With r²SCAN+rVV10, we obtain for NbO2I in Ama2, orthorhombic a magnetic moment of 0.00 μB/atom.
Calculations on In2ZrS5 in P-3m1 with r²SCAN+rVV10 yield a magnetic moment of 0.00 μB/atom.
Calculations on Li2BC9 in Amm2, orthorhombic with r2SCAN yield a magnetic moment of 0.00 μB/atom.
With rev-vdW-DF2, we obtain for K2CaPbC2O6F2 in Pmm2, orthorhombic a magnetic moment of 0.00 μB/atom.
Calculations on TaNbVIr3Ge3 in Imm2 with r2SCAN yield a magnetic moment of 0.00 μB/atom.
Calculations on ordered Ge0.25Si0.75C in Pmn21, orthorhombic with r2SCAN yield a magnetic moment of 0.00 μB/atom.
With r²SCAN0, we obtain for ordered Ge0.75Si0.25O2 in Cmmm, orthorhombic a magnetic moment of 0.00 μB/atom.
With r²SCAN+rVV10, we obtain for PdSr3O4 in Pnma, orthorhombic a magnetic moment of 0.00 μB/atom.